DFT results

Crystal  Symmetry  Case  Theory  Remark  Result
hexagonal RbSnIO6  P6322  -  r²SCAN  -  I–O nearest-neighbor distance 1.90 Å; Sn–O nearest-neighbor distance 2.08 Å; Rb–O nearest-neighbor distance 2.90 Å
monoclinic SrZrSi2O7  P21/c  temp. 300 K  r²SCAN  -  κph ∥ a 3.5 W/(m K); lattice contribution to the b-axis thermal conductivity 2.9 W/(m K); lattice thermal conductivity κl in the c direction 3.5 W/(m K)
rhombohedral Ir3S8  R-3  -  r²SCAN  -  rms displacement of Ir along c at 298 K 0.056 Å; rms thermal displacement of Ir atoms normal to the c axis at 298 K 0.051 Å; rms displacement of S along c at 298 K 0.069 Å; rms thermal displacement of S atoms normal to the c axis at 298 K 0.063 Å
orthorhombic InAlN2  Pmc21  -  r²SCAN  -  highest longitudinal-optic (LO) polar mode frequency 804 1/cm
tetragonal Ag2GaAlO4  I-4  -  r²SCAN  -  largest thickness-shear coupling k² 11.9 %; maximum effective transverse piezoelectric coefficient e31,f 0.63 C/m2; maximum energy harvesting figure of merit 4.3 GPa
hexagonal La2O3  P-3m1  -  r²SCAN  -  F_vib(50 K) 47 meV atom⁻¹; F_vib(100 K) 44 meV atom⁻¹; F_vib(200 K) 30 meV atom⁻¹; F_vib(298 K) 7 meV atom⁻¹; F_vib(600 K) -103 meV atom⁻¹; F_vib(1000 K) -306 meV atom⁻¹
hexagonal ScNi3Ga2  P63/mmc  -  r²SCAN  -  total e–ph coupling constant 0.22; share of the total EPC constant due to the three lowest-frequency phonon branches 19 %; superconducting critical temperature Tc 0.00 K; superconducting critical temperature Tc (anisotropic calculation) 0.00 K; phonon-enhanced Sommerfeld coefficient 8.3 mJ/(K² mol of formula units); density of states at the Fermi level for both spins 0.48 per eV per atom
orthorhombic SnS  P212121  -  r2SCAN+rVV10  -  Sn-projected mean phonon frequency 93 1/cm; S-projected mean phonon frequency 209 1/cm
cubic Ho2CdS4  Fd-3m  temp. 300 K  r2SCAN+rVV10  -  median mean free path Λ of thermal energy carriers 160 nm; v_median of heat-carrying phonons 2.1 km s⁻¹; median relaxation time of heat-carrying phonons 74 ps
Zr3SiO8  I-42m  -  r²SCAN  -  cV(298 K) 0.490 J g⁻¹ K⁻¹
orthorhombic CrSbSe3  Pnma  -  r2SCAN+rVV10  without LO-TO splitting  top zone-centre optical mode 281 1/cm
K2PtTe2  Immm  electrons  r2SCAN + spin-orbit coupling  The undoped crystal's own electrons and holes change the coefficient by 10 μV/K or more up to 10¹⁸ per cm³ at 900 K, and the second set's often at heavier doping and lower temperature too. Those values hang on the gap, and on giving electrons and holes the same relaxation time. r2SCAN usually makes a gap too narrow. HSE06 gives these bands a gap of 1.39 eV  Seebeck coefficient at 900 K and a carrier concentration of 1e+18 cm⁻³ -506 μV K⁻¹; Seebeck coefficient at 900 K and a carrier concentration of 1e+19 cm⁻³ -480 μV K⁻¹; Seebeck coefficient at 900 K and a carrier concentration of 1e+20 cm⁻³ -286 μV K⁻¹; Seebeck coefficient at 900 K and a carrier concentration of 1e+21 cm⁻³ -98 μV K⁻¹
tetragonal SrWO4  P4/nbm  free carriers (electrons)  r2SCAN + spin-orbit coupling  -  Seebeck coefficient at 300 K and a carrier concentration of 1e+18 cm⁻³ -542 μV K⁻¹; Seebeck coefficient at 300 K and a carrier concentration of 1e+19 cm⁻³ -345 μV K⁻¹; Seebeck coefficient at 300 K and a carrier concentration of 1e+20 cm⁻³ -161 μV K⁻¹; Seebeck coefficient at 300 K and a carrier concentration of 1e+21 cm⁻³ -50 μV K⁻¹
TiS  P-6m2  -  r²SCAN  may be too low, without LO-TO splitting  frequency of the highest phonon mode 394 1/cm
monoclinic C4H5LiO6  P21  hole transport  r2SCAN + spin-orbit coupling  The holes are so heavy that they may hop rather than move in bands, which the calculation assumes  Seebeck coefficient at 600 K and a carrier concentration of 1e+18 cm⁻³ 829 μV K⁻¹; Seebeck coefficient at 600 K and a carrier concentration of 1e+19 cm⁻³ 630 μV K⁻¹; Seebeck coefficient at 600 K and a carrier concentration of 1e+20 cm⁻³ 432 μV K⁻¹; Seebeck coefficient at 600 K and a carrier concentration of 1e+21 cm⁻³ 230 μV K⁻¹
tetragonal FeGeMoO6  P42nm  temp. 300 K  r2SCAN+U  -  force from third-order IFCs as % of that from second-order IFCs at classical thermal displacements 13; percent of heat-carrying phonon scattering due to four-phonon processes 4; coherences' conductivity κC as a percentage of total lattice thermal conductivity 5